Simulation summary

BiSrO$_2$Br (010) surface [P2$_1$/m], 10.6 Å thin film by r2SCAN+rVV10 => valence band maximum below the vacuum level 5.35 eV